Simulation summary

compound, space group, measured, functional, formation energy from the elements [eV per atom]
alpha-cristobalite GeO2, P41212, "GeO2 (hexagonal, P3121): formation enthalpy = -132.2 kcal/mol (298 K)", SevenNet-l3i5+D3(BJ) (machine-learned potential), -1.64
AgZr2, Fd-3m, -, MACE-MPA-0 (machine-learned potential), 0.03